Relaxed structures from a DFT study of In on Se's site in free-standing monolayer 1T-PtSe2

They can include metastable forms and reference structures, such as a clean host or a free molecule. Learned potentials proposed many of the starting structures, and made any amorphous part.

A slab (InPt64Se127, charge +2, net moment 1 μB), relaxed in r2SCAN+rVV10:
192
Lattice="29.4756 0 0 -14.7378 25.5266 0 0 0 19" pbc="T T F"
Se 1.841 1.064 7.817
Se 27.635 1.064 7.817
Se 0 4.253 7.816
Se 5.52 1.06 7.883
Se 9.207 1.055 7.918
Se 12.894 1.052 7.932
Se 16.581 1.052 7.932
Se 20.269 1.055 7.918
Se 23.956 1.06 7.883
Se 3.664 4.242 7.899
Se 7.341 4.241 7.906
Se 11.04 4.241 7.909
Se 14.738 4.241 7.91
Se 18.436 4.241 7.91
Se 22.135 4.241 7.907
Se 25.811 4.243 7.899
Se -1.836 7.441 7.882
Se 1.836 7.441 7.882
Se 5.501 7.428 7.906
Se 9.192 7.434 7.899
Se 12.889 7.436 7.893
Se 16.587 7.436 7.893
Se 20.284 7.434 7.899
Se 23.975 7.428 7.907
Se -3.675 10.637 7.918
Se 0 10.639 7.921
Se 3.675 10.637 7.917
Se 7.351 10.631 7.909
Se 11.042 10.635 7.893
Se 14.738 10.636 7.886
Se 18.434 10.635 7.893
Se 22.125 10.631 7.91
Se -5.516 13.832 7.932
Se -1.838 13.831 7.95
Se 1.838 13.831 7.95
Se 5.516 13.832 7.932
Se 9.2 13.834 7.909
Se 12.891 13.838 7.893
Se 16.585 13.838 7.893
Se 20.276 13.834 7.91
Se -7.359 17.025 7.932
Se 7.359 17.025 7.932
Se 11.049 17.036 7.909
Se 14.738 17.04 7.899
Se 18.427 17.036 7.91
Se -9.206 20.217 7.918
Se 5.521 20.21 7.95
Se 9.206 20.217 7.918
Se 12.898 20.24 7.907
Se 16.578 20.24 7.907
Se -11.054 23.407 7.883
Se -7.366 23.398 7.921
Se 7.366 23.398 7.921
Se 11.054 23.407 7.883
Se 14.738 23.423 7.9
Se -3.678 17.021 7.96
Se 0 17.02 7.971
Se 3.678 17.021 7.96
Se -5.521 20.21 7.95
Se -1.84 20.207 7.971
Se 1.84 20.207 7.971
Se -3.683 23.394 7.95
Se 0 23.392 7.96
Se 3.683 23.394 7.95
Pt 3.671 0.007 9.191
Pt 7.357 0.003 9.234
Pt 22.119 0.003 9.234
Pt 25.804 0.007 9.191
Pt 0 0.076 9.163
Pt -1.777 3.153 9.162
Pt 1.777 3.153 9.162
Pt 5.488 3.189 9.217
Pt 9.195 3.188 9.235
Pt 12.891 3.191 9.239
Pt 16.584 3.191 9.239
Pt 20.281 3.188 9.235
Pt 23.988 3.189 9.218
Pt -3.664 6.349 9.218
Pt 3.664 6.349 9.217
Pt 0 6.367 9.191
Pt 7.353 6.372 9.226
Pt 11.045 6.378 9.222
Pt 14.738 6.38 9.219
Pt 18.43 6.378 9.223
Pt 22.123 6.372 9.227
Pt -5.516 9.56 9.235
Pt -1.839 9.56 9.234
Pt 1.839 9.56 9.234
Pt 5.516 9.56 9.235
Pt 9.204 9.567 9.222
Pt 12.893 9.571 9.211
Pt 16.582 9.571 9.211
Pt 20.272 9.567 9.223
Pt -7.367 12.759 9.239
Pt 7.367 12.76 9.239
Pt 11.052 12.764 9.219
Pt 14.738 12.766 9.211
Pt 18.424 12.764 9.219
Pt -9.213 15.958 9.239
Pt 9.213 15.958 9.239
Pt 12.897 15.963 9.222
Pt 16.579 15.963 9.223
Pt -11.059 19.161 9.236
Pt 11.059 19.16 9.235
Pt 14.738 19.164 9.227
Pt -9.22 22.344 9.234
Pt 9.22 22.344 9.234
Pt -12.914 22.37 9.218
Pt 12.914 22.37 9.218
Pt 11.048 0.002 9.259
Pt 14.738 0.002 9.267
Pt 18.428 0.002 9.259
Pt -3.683 12.757 9.259
Pt 0 12.756 9.267
Pt 3.683 12.757 9.259
Pt -5.528 15.953 9.267
Pt -1.843 15.951 9.287
Pt 1.843 15.951 9.287
Pt 5.528 15.953 9.267
Pt -7.373 19.149 9.259
Pt -3.687 19.146 9.287
Pt 0 19.145 9.298
Pt 3.687 19.146 9.287
Pt 7.373 19.149 9.259
Pt -5.533 22.339 9.267
Pt -1.844 22.337 9.287
Pt 1.844 22.337 9.287
Pt 5.533 22.339 9.267
Se 3.608 2.112 10.543
Se 7.328 2.138 10.549
Se 22.148 2.138 10.549
Se 25.868 2.112 10.542
Se -1.79 5.259 10.542
Se 1.791 5.259 10.542
Se 12.891 5.328 10.548
Se 16.584 5.328 10.549
Se -3.673 8.468 10.549
Se 0 8.471 10.548
Se 3.673 8.468 10.548
Se 11.052 8.508 10.54
Se 14.738 8.512 10.534
Se 18.423 8.508 10.54
Se 9.217 11.691 10.548
Se 12.898 11.698 10.534
Se 16.577 11.698 10.534
Se 20.258 11.691 10.549
Se 11.064 14.889 10.548
Se 14.738 14.892 10.54
Se 18.412 14.889 10.549
Se -11.083 21.302 10.549
Se 11.083 21.302 10.549
Se -12.921 24.537 10.543
Se -9.244 24.482 10.549
Se 9.244 24.482 10.548
Se 12.92 24.537 10.543
Se 11.038 2.142 10.565
Se 14.738 2.143 10.571
Se 18.438 2.142 10.565
Se 5.504 5.305 10.562
Se 9.198 5.322 10.552
Se 20.278 5.321 10.553
Se 23.971 5.305 10.563
Se 7.365 8.496 10.552
Se 22.11 8.495 10.553
Se -5.532 11.678 10.565
Se -1.844 11.672 10.578
Se 1.844 11.672 10.578
Se 5.532 11.678 10.564
Se -7.383 14.882 10.571
Se -3.693 14.877 10.597
Se 0 14.875 10.606
Se 3.693 14.877 10.596
Se 7.383 14.882 10.57
Se -9.232 18.087 10.565
Se -5.543 18.08 10.597
Se -1.848 18.078 10.617
Se 1.848 18.078 10.617
Se 5.543 18.08 10.597
Se 9.232 18.087 10.565
Se 12.905 18.091 10.553
Se 16.57 18.091 10.553
Se -7.393 21.284 10.579
Se -3.698 21.28 10.607
Se 0 21.279 10.617
Se 3.698 21.28 10.607
Se 7.393 21.284 10.579
Se 14.738 21.298 10.563
Se -5.549 24.478 10.579
Se -1.85 24.477 10.597
Se 1.849 24.477 10.597
Se 5.549 24.478 10.579
In -0.004 2.129 11.184

A slab (InPt25Se49, charge +1), relaxed in rev-vdW-DF2:
75
Lattice="18.5935 0 0 -9.2967 16.1024 0 0 0 19" pbc="T T F"
Se 1.862 1.072 7.597
Se 16.732 1.072 7.598
Se 0 4.297 7.597
Se 5.582 1.08 7.709
Se 9.297 1.081 7.75
Se 13.012 1.08 7.711
Se 3.717 4.293 7.723
Se 14.877 4.293 7.724
Se -1.867 7.514 7.711
Se 1.867 7.515 7.71
Se 0 10.734 7.738
Se -5.582 13.949 7.71
Se 5.581 13.949 7.71
Se -1.86 13.956 7.738
Se 1.86 13.956 7.738
Se 9.297 13.956 7.722
Se 7.435 4.291 7.775
Se 11.16 4.291 7.776
Se 5.574 7.514 7.775
Se 9.297 7.514 7.788
Se 13.02 7.513 7.776
Se -3.725 10.731 7.75
Se 3.725 10.731 7.75
Se 7.436 10.739 7.775
Se 11.157 10.738 7.775
Pt 0 0.106 8.924
Pt -1.768 3.167 8.924
Pt 1.768 3.168 8.924
Pt 3.702 0.01 8.994
Pt 14.892 0.01 8.995
Pt 0 6.422 8.995
Pt 7.43 0.004 9.058
Pt 11.164 0.004 9.059
Pt 5.541 3.22 9.058
Pt 9.297 3.216 9.097
Pt 13.053 3.22 9.06
Pt -3.699 6.409 9.06
Pt 3.699 6.409 9.058
Pt 7.431 6.437 9.104
Pt 11.163 6.437 9.104
Pt -5.574 9.664 9.097
Pt -1.859 9.653 9.059
Pt 1.858 9.653 9.059
Pt 5.574 9.664 9.097
Pt 9.297 9.669 9.104
Pt -7.455 12.914 9.058
Pt -3.726 12.887 9.058
Pt 0 12.882 9.063
Pt 3.725 12.887 9.059
Pt 7.455 12.914 9.058
Se 3.612 2.134 10.333
Se 14.984 2.134 10.335
Se -1.793 5.28 10.335
Se 1.794 5.281 10.334
Se -7.479 15.128 10.334
Se 7.48 15.129 10.334
Se 7.407 2.148 10.39
Se 11.187 2.147 10.391
Se 5.552 5.352 10.409
Se 9.297 5.366 10.428
Se 13.042 5.352 10.41
Se -3.704 8.561 10.391
Se 0 8.551 10.364
Se 3.704 8.561 10.39
Se 7.436 8.589 10.428
Se 11.157 8.589 10.428
Se -5.594 11.835 10.39
Se -1.865 11.806 10.384
Se 1.864 11.805 10.385
Se 5.594 11.835 10.391
Se 9.297 11.839 10.409
Se -3.75 15.047 10.363
Se 0 15.035 10.384
Se 3.75 15.047 10.364
In 0.005 2.141 11.403

A slab (InPt64Se127, charge +1), relaxed in r2SCAN+rVV10:
192
Lattice="29.4756 0 0 -14.7378 25.5266 0 0 0 19" pbc="T T F"
Se 1.847 1.061 7.623
Se 27.629 1.061 7.623
Se 0 4.26 7.623
Se 5.529 1.068 7.747
Se 23.947 1.068 7.748
Se -1.847 7.445 7.747
Se 1.847 7.445 7.747
Se -11.056 23.395 7.747
Se 11.056 23.395 7.748
Se 9.21 1.064 7.809
Se 12.895 1.062 7.833
Se 16.581 1.062 7.834
Se 20.266 1.064 7.81
Se 3.669 4.246 7.76
Se 7.343 4.245 7.812
Se 22.132 4.245 7.812
Se 25.806 4.246 7.76
Se 11.043 4.25 7.832
Se 14.738 4.251 7.839
Se 18.433 4.25 7.832
Se 5.505 7.428 7.812
Se 9.197 7.437 7.832
Se 12.891 7.441 7.842
Se 16.585 7.441 7.842
Se 20.279 7.437 7.832
Se 23.97 7.428 7.812
Se -3.684 10.634 7.81
Se 0 10.637 7.795
Se 3.684 10.634 7.81
Se 7.36 10.629 7.832
Se 11.047 10.634 7.842
Se 14.738 10.636 7.844
Se 18.428 10.634 7.842
Se 22.116 10.629 7.832
Se -5.525 13.827 7.833
Se -1.843 13.827 7.828
Se 1.843 13.827 7.829
Se 5.525 13.827 7.834
Se 9.208 13.829 7.839
Se 12.895 13.833 7.842
Se 16.581 13.833 7.841
Se 20.267 13.828 7.839
Se -7.368 17.019 7.833
Se -3.684 17.018 7.839
Se 0 17.018 7.841
Se 3.684 17.018 7.839
Se 7.368 17.019 7.834
Se 11.055 17.029 7.832
Se 14.738 17.034 7.832
Se 18.421 17.029 7.832
Se -9.212 20.21 7.809
Se -5.526 20.208 7.828
Se -1.842 20.208 7.841
Se 1.842 20.208 7.841
Se 5.526 20.208 7.829
Se 9.212 20.21 7.81
Se 12.9 20.236 7.812
Se 16.576 20.236 7.812
Se -7.368 23.399 7.795
Se -3.684 23.399 7.828
Se 0 23.399 7.839
Se 3.684 23.399 7.829
Se 7.368 23.399 7.795
Se 14.738 23.417 7.76
Pt 3.663 0.012 9.029
Pt 25.812 0.012 9.029
Pt 0 0.122 8.96
Pt -1.738 3.13 8.96
Pt 1.737 3.13 8.96
Pt 0 6.357 9.029
Pt 7.351 0.005 9.11
Pt 11.045 0.002 9.149
Pt 18.431 0.002 9.149
Pt 22.124 0.005 9.11
Pt 5.476 3.185 9.098
Pt 9.189 3.187 9.142
Pt 20.287 3.187 9.142
Pt 23.999 3.185 9.099
Pt -3.654 6.341 9.099
Pt 3.654 6.341 9.098
Pt 7.347 6.369 9.142
Pt 22.129 6.369 9.143
Pt -5.512 9.555 9.142
Pt -1.838 9.555 9.11
Pt 1.838 9.555 9.11
Pt 5.512 9.555 9.142
Pt -3.682 12.755 9.149
Pt 0 12.753 9.142
Pt 3.682 12.755 9.149
Pt -11.061 19.166 9.142
Pt -7.375 19.151 9.149
Pt 7.375 19.151 9.149
Pt 11.061 19.166 9.142
Pt 14.738 19.171 9.142
Pt -9.224 22.348 9.11
Pt -5.535 22.341 9.142
Pt 5.536 22.341 9.143
Pt 9.224 22.348 9.11
Pt -12.916 22.382 9.098
Pt 12.916 22.383 9.098
Pt 14.738 0.002 9.16
Pt 12.889 3.19 9.158
Pt 16.586 3.19 9.158
Pt 11.043 6.377 9.159
Pt 14.738 6.379 9.164
Pt 18.433 6.377 9.159
Pt 9.202 9.565 9.159
Pt 12.892 9.571 9.166
Pt 16.583 9.571 9.166
Pt 20.274 9.565 9.159
Pt -7.365 12.758 9.158
Pt 7.365 12.758 9.158
Pt 11.051 12.764 9.164
Pt 14.738 12.767 9.165
Pt 18.424 12.764 9.163
Pt -9.214 15.96 9.158
Pt -5.528 15.953 9.16
Pt -1.843 15.95 9.161
Pt 1.843 15.95 9.161
Pt 5.528 15.953 9.161
Pt 9.214 15.96 9.158
Pt 12.897 15.966 9.159
Pt 16.579 15.966 9.159
Pt -3.688 19.146 9.161
Pt 0 19.145 9.166
Pt 3.688 19.146 9.162
Pt -1.845 22.338 9.161
Pt 1.845 22.338 9.161
Se 3.561 2.111 10.373
Se 7.315 2.129 10.438
Se 22.161 2.129 10.438
Se 25.914 2.112 10.374
Se -1.767 5.219 10.374
Se 1.767 5.219 10.374
Se -3.659 8.461 10.438
Se 0 8.453 10.41
Se 3.659 8.461 10.438
Se -11.082 21.318 10.438
Se 11.082 21.318 10.438
Se -9.259 24.491 10.41
Se 9.259 24.491 10.41
Se -12.943 24.578 10.373
Se 12.944 24.578 10.374
Se 11.032 2.132 10.471
Se 14.738 2.132 10.482
Se 18.444 2.132 10.471
Se 5.484 5.294 10.451
Se 9.187 5.312 10.473
Se 12.888 5.318 10.484
Se 16.588 5.318 10.484
Se 20.289 5.312 10.473
Se 23.991 5.294 10.451
Se 7.351 8.491 10.473
Se 11.045 8.504 10.485
Se 14.738 8.508 10.488
Se 18.431 8.504 10.485
Se 22.124 8.491 10.473
Se -5.52 11.679 10.471
Se -1.838 11.668 10.458
Se 1.838 11.669 10.458
Se 5.52 11.679 10.471
Se 9.207 11.693 10.484
Se 12.894 11.7 10.488
Se 16.581 11.7 10.488
Se 20.268 11.693 10.483
Se -7.373 14.888 10.481
Se -3.686 14.879 10.482
Se 0 14.875 10.48
Se 3.686 14.879 10.482
Se 7.373 14.888 10.482
Se 11.057 14.897 10.483
Se 14.738 14.901 10.485
Se 18.419 14.897 10.483
Se -9.226 18.098 10.471
Se -5.537 18.086 10.481
Se -1.846 18.079 10.488
Se 1.846 18.079 10.488
Se 5.537 18.086 10.482
Se 9.226 18.098 10.471
Se 12.903 18.105 10.472
Se 16.573 18.105 10.472
Se -7.394 21.291 10.458
Se -3.698 21.28 10.48
Se 0 21.276 10.488
Se 3.698 21.28 10.48
Se 7.394 21.291 10.459
Se 14.738 21.321 10.451
Se -5.556 24.475 10.458
Se -1.851 24.47 10.482
Se 1.851 24.47 10.482
Se 5.556 24.475 10.458
In 0.005 2.123 11.377

A slab (InPt25Se49, net moment 3 μB), relaxed in rev-vdW-DF2:
75
Lattice="18.5935 0 0 -9.2967 16.1024 0 0 0 19" pbc="T T F"
Se 3.83 4.359 7.891
Se 14.762 4.36 7.894
Se 9.296 13.829 7.893
Se 1.825 1.093 8.031
Se 5.567 1.073 7.969
Se 9.297 1.077 7.968
Se 13.025 1.074 7.97
Se 16.765 1.095 8.032
Se -0.003 4.259 8.031
Se 7.452 4.295 7.961
Se 11.141 4.296 7.962
Se -1.855 7.507 7.971
Se 1.854 7.507 7.97
Se 5.588 7.526 7.962
Se 9.297 7.514 7.959
Se 13.006 7.527 7.963
Se -3.722 10.733 7.969
Se 0 10.733 7.965
Se 3.723 10.733 7.969
Se 7.433 10.721 7.963
Se 11.162 10.722 7.963
Se -5.583 13.965 7.97
Se -1.861 13.956 7.964
Se 1.861 13.956 7.964
Se 5.582 13.965 7.971
Pt 3.714 0.003 9.308
Pt 7.435 0.001 9.289
Pt 11.158 0 9.29
Pt 14.878 0.003 9.309
Pt 1.867 3.227 9.333
Pt 5.58 3.229 9.28
Pt 9.296 3.218 9.3
Pt 13.012 3.229 9.283
Pt 16.723 3.228 9.337
Pt -0.001 6.439 9.309
Pt 3.727 6.439 9.281
Pt 7.441 6.442 9.287
Pt 11.153 6.442 9.288
Pt 14.866 6.44 9.284
Pt -5.577 9.663 9.302
Pt -1.859 9.66 9.292
Pt 1.859 9.66 9.291
Pt 5.577 9.662 9.301
Pt 9.297 9.658 9.288
Pt -3.721 12.884 9.29
Pt 0 12.882 9.289
Pt 3.721 12.883 9.291
Pt 7.443 12.876 9.282
Pt 11.149 12.877 9.282
Pt 9.296 16.095 9.336
Se 7.427 2.144 10.62
Se 11.164 2.144 10.622
Se 3.728 2.155 10.628
Se 14.863 2.155 10.631
Se -1.871 5.376 10.631
Se 1.87 5.374 10.629
Se 5.584 5.371 10.613
Se 9.297 5.369 10.619
Se 13.009 5.371 10.616
Se -3.712 8.583 10.623
Se 0 8.596 10.622
Se 3.712 8.581 10.622
Se 7.44 8.585 10.619
Se 11.154 8.586 10.62
Se -5.581 11.819 10.622
Se -1.861 11.809 10.613
Se 1.861 11.808 10.614
Se 5.581 11.817 10.622
Se 9.296 11.802 10.614
Se -7.439 15.017 10.629
Se -3.714 15.027 10.62
Se -0.001 15.03 10.612
Se 3.713 15.026 10.621
Se 7.437 15.017 10.63
In 0 2.151 11.109

A slab (InPt64Se127, net moment 3 μB), relaxed in r2SCAN+rVV10:
192
Lattice="29.4756 0 0 -14.7378 25.5266 0 0 0 19" pbc="T T F"
Se 3.781 4.31 7.913
Se 25.694 4.31 7.913
Se 14.738 23.288 7.913
Se 1.81 1.082 8.05
Se 5.516 1.063 7.985
Se 9.21 1.066 7.98
Se 12.895 1.065 7.981
Se 16.58 1.065 7.981
Se 20.265 1.066 7.98
Se 23.959 1.063 7.985
Se 27.665 1.082 8.05
Se 0 4.218 8.05
Se 7.38 4.256 7.976
Se 11.055 4.255 7.983
Se 14.738 4.254 7.983
Se 18.421 4.255 7.982
Se 22.095 4.256 7.976
Se -1.836 7.437 7.985
Se 1.836 7.437 7.985
Se 9.216 7.448 7.978
Se 12.897 7.446 7.982
Se 16.579 7.446 7.982
Se 20.259 7.448 7.978
Se 5.534 7.454 7.976
Se 23.942 7.454 7.976
Se -3.686 10.634 7.98
Se 0 10.633 7.978
Se 3.686 10.634 7.98
Se 7.369 10.637 7.982
Se 11.054 10.637 7.982
Se 14.738 10.636 7.981
Se 18.421 10.637 7.982
Se 22.106 10.638 7.982
Se -5.528 13.827 7.981
Se -1.843 13.826 7.977
Se 1.842 13.826 7.977
Se 5.527 13.827 7.98
Se 9.211 13.827 7.983
Se 12.895 13.826 7.982
Se 16.58 13.826 7.982
Se 20.264 13.827 7.983
Se -7.37 17.017 7.981
Se -3.686 17.017 7.978
Se 0 17.017 7.976
Se 3.685 17.017 7.977
Se 7.37 17.017 7.98
Se 11.052 17.017 7.982
Se 14.738 17.012 7.978
Se 18.423 17.017 7.982
Se -9.214 20.208 7.98
Se -5.528 20.209 7.978
Se -1.843 20.209 7.976
Se 1.843 20.209 7.976
Se 5.528 20.209 7.977
Se 9.213 20.208 7.98
Se 12.891 20.198 7.976
Se 16.584 20.198 7.976
Se -11.058 23.409 7.985
Se -7.371 23.401 7.979
Se -3.686 23.401 7.978
Se 0 23.401 7.978
Se 3.685 23.401 7.977
Se 7.371 23.401 7.978
Se 11.057 23.409 7.984
Pt 3.682 0.002 9.324
Pt 7.366 0.001 9.304
Pt 11.053 0 9.305
Pt 14.738 0 9.305
Pt 18.423 0 9.304
Pt 22.109 0.001 9.304
Pt 25.793 0.002 9.324
Pt 5.528 3.199 9.296
Pt 9.212 3.191 9.308
Pt 12.895 3.19 9.309
Pt 16.58 3.19 9.308
Pt 20.263 3.191 9.308
Pt 23.947 3.199 9.295
Pt 0 6.379 9.324
Pt 3.692 6.379 9.295
Pt 7.373 6.384 9.301
Pt 11.055 6.382 9.307
Pt 14.738 6.382 9.308
Pt 18.421 6.382 9.307
Pt 22.102 6.384 9.3
Pt 25.783 6.379 9.295
Pt -5.528 9.574 9.308
Pt -1.842 9.57 9.304
Pt 1.842 9.57 9.304
Pt 5.527 9.574 9.308
Pt 9.212 9.574 9.307
Pt 12.896 9.573 9.307
Pt 16.579 9.573 9.307
Pt 20.263 9.574 9.307
Pt -7.368 12.764 9.308
Pt -3.684 12.763 9.304
Pt 0 12.762 9.302
Pt 3.684 12.763 9.304
Pt 7.368 12.764 9.308
Pt 11.053 12.764 9.308
Pt 14.738 12.763 9.307
Pt 18.422 12.764 9.308
Pt -9.211 15.955 9.308
Pt -5.527 15.954 9.305
Pt -1.842 15.954 9.302
Pt 1.842 15.954 9.302
Pt 5.526 15.954 9.305
Pt 9.21 15.955 9.308
Pt 12.895 15.953 9.307
Pt 16.58 15.953 9.307
Pt -11.053 19.144 9.308
Pt -7.369 19.146 9.304
Pt -3.685 19.145 9.302
Pt 0 19.145 9.301
Pt 3.685 19.145 9.302
Pt 7.369 19.146 9.304
Pt 11.053 19.144 9.308
Pt 14.738 19.14 9.3
Pt -9.213 22.337 9.304
Pt -5.528 22.337 9.303
Pt -1.843 22.336 9.302
Pt 1.843 22.336 9.302
Pt 5.528 22.337 9.302
Pt 9.213 22.337 9.304
Pt 12.902 22.33 9.295
Pt 16.574 22.33 9.295
Pt 1.851 3.197 9.355
Pt 27.624 3.197 9.355
Pt 14.738 25.516 9.355
Se 3.698 2.133 10.648
Se 7.363 2.128 10.631
Se 11.054 2.125 10.634
Se 14.738 2.126 10.633
Se 18.421 2.125 10.634
Se 22.112 2.128 10.631
Se 25.777 2.133 10.647
Se -1.854 5.328 10.647
Se 1.854 5.328 10.648
Se 5.533 5.322 10.627
Se 9.212 5.32 10.631
Se 12.895 5.318 10.634
Se 16.58 5.318 10.634
Se 20.264 5.32 10.631
Se 23.942 5.322 10.627
Se -3.683 8.504 10.631
Se 0 8.517 10.634
Se 3.682 8.504 10.631
Se 7.371 8.509 10.631
Se 11.054 8.51 10.633
Se 14.738 8.509 10.633
Se 18.421 8.51 10.633
Se 22.105 8.509 10.631
Se -5.525 11.702 10.634
Se -1.842 11.698 10.628
Se 1.842 11.698 10.628
Se 5.525 11.702 10.634
Se 9.211 11.7 10.633
Se 12.896 11.7 10.633
Se 16.58 11.7 10.633
Se 20.264 11.7 10.634
Se -7.368 14.891 10.633
Se -3.683 14.891 10.629
Se 0 14.89 10.627
Se 3.683 14.891 10.629
Se 7.367 14.891 10.632
Se 11.053 14.891 10.633
Se 14.738 14.89 10.632
Se 18.422 14.891 10.633
Se -9.209 18.082 10.634
Se -5.526 18.083 10.629
Se -1.842 18.082 10.626
Se 1.842 18.082 10.626
Se 5.526 18.083 10.629
Se 9.209 18.082 10.634
Se 12.897 18.08 10.631
Se 16.579 18.08 10.631
Se -11.057 21.277 10.631
Se -7.37 21.273 10.628
Se -3.685 21.273 10.627
Se 0 21.272 10.627
Se 3.685 21.273 10.627
Se 7.37 21.273 10.628
Se 11.057 21.277 10.63
Se 14.738 21.265 10.626
Se -12.894 24.448 10.647
Se 12.893 24.448 10.647
Se -9.205 24.459 10.635
Se -5.528 24.464 10.628
Se -1.843 24.462 10.629
Se 1.843 24.462 10.629
Se 5.528 24.464 10.628
Se 9.204 24.459 10.634
In -0.001 2.127 11.087

A slab (InPt25Se49, charge -1), relaxed in rev-vdW-DF2:
75
Lattice="18.5935 0 0 -9.2967 16.1024 0 0 0 19" pbc="T T F"
Se 7.455 4.294 8.142
Se 11.139 4.294 8.142
Se 3.882 4.388 8.062
Se 14.709 4.389 8.06
Se 5.588 7.529 8.141
Se 9.297 7.514 8.126
Se 13.006 7.529 8.141
Se 7.43 10.719 8.142
Se 11.164 10.719 8.142
Se 9.297 13.769 8.064
Se 5.565 1.07 8.195
Se 9.297 1.075 8.168
Se 13.028 1.07 8.195
Se -1.85 7.506 8.193
Se 1.85 7.506 8.193
Se -3.72 10.735 8.166
Se 0 10.735 8.165
Se 3.72 10.735 8.167
Se -5.581 13.969 8.195
Se -1.86 13.956 8.166
Se 1.86 13.956 8.166
Se 5.581 13.968 8.195
Se 1.821 1.095 8.336
Se 16.773 1.095 8.337
Se 0 4.251 8.334
Pt 5.608 3.229 9.49
Pt 9.297 3.223 9.483
Pt 12.985 3.229 9.49
Pt 7.445 6.445 9.459
Pt 11.149 6.445 9.459
Pt 3.742 6.463 9.489
Pt 14.852 6.463 9.489
Pt -1.859 9.665 9.497
Pt 1.859 9.665 9.497
Pt 5.58 9.66 9.482
Pt 9.297 9.653 9.459
Pt 13.013 9.66 9.482
Pt -3.716 12.881 9.497
Pt 0 12.882 9.491
Pt 3.716 12.881 9.498
Pt 7.43 12.851 9.49
Pt 11.164 12.851 9.49
Pt -1.857 16.101 9.498
Pt 1.857 16.101 9.498
Pt 1.953 3.276 9.613
Pt 16.64 3.276 9.611
Pt 0 6.45 9.558
Pt 9.297 15.992 9.615
Pt -5.572 16.098 9.56
Pt 5.572 16.099 9.56
Se 7.446 2.139 10.833
Se 11.148 2.139 10.833
Se 5.601 5.381 10.799
Se 9.297 5.372 10.794
Se 12.992 5.381 10.799
Se -3.716 8.599 10.831
Se 0 8.619 10.84
Se 3.716 8.599 10.831
Se 7.441 8.585 10.793
Se 11.152 8.585 10.793
Se -5.567 11.805 10.832
Se -1.856 11.81 10.818
Se 1.856 11.81 10.819
Se 5.567 11.805 10.832
Se 9.297 11.781 10.8
Se -3.692 15.013 10.841
Se 0 15.025 10.819
Se 3.693 15.014 10.841
In -0.001 2.146 10.94
Se 3.796 2.168 10.863
Se 14.798 2.168 10.862
Se -1.916 5.426 10.861
Se 1.916 5.426 10.862
Se -7.415 14.95 10.864
Se 7.416 14.95 10.864
